DFT results

compound, symmetry, functional, "optical dielectric constant (real part, 633 nm)", imaginary permittivity ε″ at 633 nm
ZnFe2V, "Fm-3m, cubic", DFT (r2SCAN), 9.1, 23
Ni3Co5, "Cmmm, orthorhombic", DFT (r2SCAN), -9.5, 20
NbHfSi, "Pnma, orthorhombic", DFT (r2SCAN), 3.6, 22
Sc8Ge3SbTe4, "R-3m, rhombohedral", DFT (r2SCAN), 4.7, 15
Bi5La4Sr, "Immm, orthorhombic", r2SCAN+rVV10, 6.2, 8.0
AlIrTi2, "F-43m, cubic", DFT (r2SCAN), 24, 31
Rh7B3, "P63mc, hexagonal", DFT (r2SCAN), -12, 23
Mo3Rh3Pd2, Immm, DFT (r2SCAN), -7.8, 50